DFT results

r²SCAN predicts that CaIn2Mg5 [Immm] has a reflectance (450 nm) of 73 %, a reflectance (550 nm) of 75 %, a reflectance (633 nm) of 71 % and a reflectance (650 nm) of 70 %.

r2SCAN+rVV10 gives C8H8OS2 [P21] a bulk over shear modulus of 1.94, a longitudinal sound speed of 3.68 km/s, a transverse sound speed of 2.03 km/s, a mean sound speed of 2.26 km/s, a Debye temperature of 311 K and a minimum lattice thermal conductivity of 0.92 W/(m K).

r²SCAN predicts that GeLa2Ni [P2_1/m] has a mean Bader basin volume (La) of 25.8 Å³, a mean Bader basin volume (Ni) of 22.5 Å³ and a mean Bader basin volume (Ge) of 28.4 Å³.

r²SCAN gives Au3Mn2Pd3 [Immm] an electrons per atom (filled shells, Mn 3d) of 5.5, a band centre from the Fermi level (filled shells, Mn 3d) of -3.01 eV, an electrons per atom (filled shells, Pd 4d) of 9.5, a band centre from the Fermi level (filled shells, Pd 4d) of -2.39 eV, an electrons per atom (filled shells, Au 5d) of 9.7 and a band centre from the Fermi level (filled shells, Au 5d) of -4.52 eV.